When Ni2InSb in Pmn2_1, orthorhombic (under uniaxial strain of -3% in the [001] direction) is calculated with RPBE, the electronic DOS in a window of about ±0.2 eV centered on the Fermi energy is 0.526 states/eV per atom, the strain-induced change in total energy is 2.517 meV atom⁻¹ and the uniaxial stress σ (positive in tension) is -1.042 GPa. When CaSn2ZnSe4 in P4mm, tetragonal (under 4 GPa pressure) is calculated with rev-vdW-DF2, the electronic DOS in a window of about ±0.2 eV centered on the Fermi energy is 0.215 states/eV per atom. When RuSiS4 in Cmmm is calculated with DFT-PBEsol, the electronic DOS in a window of about ±0.2 eV centered on the Fermi energy is 0.410 states/eV per atom. When La3TlC in Pm-3m, cubic is calculated with SCAN, the electronic DOS in a window of about ±0.2 eV centered on the Fermi energy is 0.529 states/eV per atom. We ran DFT-PBEsol on TaNbN in P4/nmm, tetragonal (under uniaxial strain of +0.8% in the [110] direction) and found that its electronic DOS in a window of about ±0.2 eV centered on the Fermi energy is 0.530 states/eV per atom, its strain-induced change in total energy is 0.947 meV atom⁻¹ and its uniaxial stress σ (positive in tension) is 3.004 GPa. When Fe6CoPt in P4/mmm, tetragonal is calculated with DFT (r2SCAN), the electronic DOS in a window of about ±0.2 eV centered on the Fermi energy is 0.374 states/eV per atom, the spin polarization near the Fermi level is -32.00 % and the largest local magnetic moment (spin contribution) is 3.095 Bohr magnetons. When V2Se5 in I4/mmm, tetragonal is calculated with DFT (r2SCAN), the electronic DOS in a window of about ±0.2 eV centered on the Fermi energy is 0.684 states/eV per atom. When CoNi4Al5 in P4/mmm, tetragonal (under uniaxial strain of -1% in the [100] direction) is calculated with DFT-PBEsol, the electronic DOS in a window of about ±0.2 eV centered on the Fermi energy is 0.463 states/eV per atom, the strain-induced change in total energy is 0.515 meV atom⁻¹ and the uniaxial stress σ (positive in tension) is -1.629 GPa. When HfTiN in Cmmm, orthorhombic (+3% biaxial strain in (001), no Poisson relaxation) is calculated with LAK, the electronic DOS in a window of about ±0.2 eV centered on the Fermi energy is 0.433 states/eV per atom. We ran DFT (LDA) on VSnSe2S2 in P3m1 (-4.5% uniaxial strain along [1-100], other dimensions held) and found that its electronic DOS in a window of about ±0.2 eV centered on the Fermi energy is 0.356 states/eV per atom, its spin polarization near the Fermi level is 50.89 % and its largest local magnetic moment (spin contribution) is 1.165 Bohr magnetons. We ran DFT-PBE on Hf2ZrTiSi4 in Pm, monoclinic (+1.5% biaxial strain in (100), no Poisson relaxation) and found that its electronic DOS in a window of about ±0.2 eV centered on the Fermi energy is 0.255 states/eV per atom. We ran DFT-PBE on La2AgCuAs4 in P-4m2, tetragonal (cell parameters taken from La2AgCuSb4) and found that its electronic DOS in a window of about ±0.2 eV centered on the Fermi energy is 0.458 states/eV per atom.